DFT results

Q: What does r2SCAN on r2SCAN+rVV10 geometries give for intact adsorbed AlMe2(OiPr) on SiO2(0001) (α-quartz, 9.7 geminal silanols/nm²) (coverage 0.70 per nm²)?
A: The change in vacuum level on adsorption (after minus before) is 0.00 eV.